Calculated properties

- O₄TeZn (space group Cmmm, orthorhombic): r2SCAN meta-GGA B_0 146 GPa